DFT results

When Th2HfB6C3 (P6/mmm) is calculated with Eliashberg theory (on r2SCAN's linear response, with PBEsol's spin-orbit correction), the product of λ and the phonons' mean square energy in r2SCAN, with any correction for spin-orbit coupling is 993 meV² and the logarithmic mean energy of the phonons that couple in r2SCAN, with any correction for spin-orbit coupling is 28.0 meV.
When SnPd4Sb3 (Imm2) (gap: HSE06, wavelength: 365, period: 100, width: 30, height: 150) is calculated with an index that was given by hand (remark: with an index that was given by hand), the wire-grid extinction ratio at 365 nm is 23.6 dB, the wire-grid transmittance at 365 nm is 68 %, the film's refractive index n at 365 nm is 1.51 and the film's extinction coefficient k at 365 nm is 2.88.
When Ta2LiSe4 (P-3m1) is calculated with r2SCAN+rVV10, the density is 8.29 g/cm³, the energy above competing phases is 18 meV/atom, the cohesive energy is 5.23 eV/atom and the states at Fermi level is 0.41 per eV per atom.
When inverse spinel nickel gallium oxide (Imma) is calculated with r2SCAN+U, the free path beyond which half of the heat is carried at 300 K by the Boltzmann equation in r2SCAN+U is 248.3 nm, the share of the heat-carrying phonons' scattering that is by four-phonon collisions at 300 K by the Boltzmann equation in r2SCAN+U is 3.0 % and the share of the lattice thermal conductivity in r2SCAN+U at 300 K that is left in grains of 50 nm is 27.7 %.